Calculated properties

r2SCAN run on RuCuZn4 (space group C2/m) finished: elastic constant (C11) = 200 GPa, elastic constant (C12) = 90.8 GPa, elastic constant (C13) = 123 GPa, elastic constant (C22) = 249 GPa, elastic constant (C23) = 122 GPa, elastic constant (C33) = 196 GPa
r2SCAN run on LiCaMgSiN3 (space group C2/m) finished: elastic constant (C44) = 53.1 GPa, elastic constant (C55) = 83.9 GPa, elastic constant (C66) = 71.7 GPa, elastic constant (C15) = -15.0 GPa, elastic constant (C25) = -5.9 GPa, elastic constant (C35) = -1.2 GPa
r2SCAN run on Sr2CaAu (space group Cmcm) finished: elastic constant (C11) = 37.0 GPa, elastic constant (C12) = 14.3 GPa, elastic constant (C13) = 19.2 GPa, elastic constant (C22) = 33.9 GPa, elastic constant (C23) = 10.0 GPa, elastic constant (C33) = 26.9 GPa
r2SCAN run on SrAg2MgF6 (space group P21/c) finished: elastic constant (C46) = 6.3 GPa
r2SCAN run on Zr3Rh2Cu (space group Cmmm) finished: elastic constant (C11) = 209 GPa, elastic constant (C12) = 122 GPa, elastic constant (C13) = 141 GPa, elastic constant (C22) = 213 GPa, elastic constant (C23) = 139 GPa, elastic constant (C33) = 202 GPa
r2SCAN run on Mg8NiSn2 (space group Immm) finished: elastic constant (C44) = 22.6 GPa, elastic constant (C55) = 21.3 GPa, elastic constant (C66) = 32.5 GPa
r2SCAN run on BaAuScS3 (space group P21/m) finished: elastic constant (C46) = 1.5 GPa
r2SCAN run on Ag6InGa8 (space group R-3) finished: elastic constant (C15) = 2.2 GPa